Computed values

Ce2PdGa7(112) (space group P4mm)
functional: r2SCAN meta-GGA
remark: on the PdGa side of (112), with the saddle 0.63 eV below the gas
E_a(H2S(g) dissociative adsorption, r2SCAN): 0.00 eV